Formula	Space group	System	Theory	Remark	Ionization energy [eV]
rhombohedral SeTeW	R3m	two-dimensional crystal, 3 monolayers	LDA	doubtful	3.8